Pd4Pt5 (#139); HISS; cell volume per atom: 15 A^3/atom
AlSiP3(100) surface (#62), 5.9 Å thick film; HSEsol (remark: doubtful: the cells may differ in a second way, such as a distortion that only some of them made, so their differences needn't come from the stated change); theoretical minimum direct band gap: 1.931 eV
Co4Ni(001) surface (#71), 12.2 Å thick film; DFT-r2SCAN; magnetic moment per atom: 1.6 μB per atom
Ge4SeTe3 (P2/c), (010) surface, 16.5 Å film; DFT-HSE06; ionization potential: 4.7 eV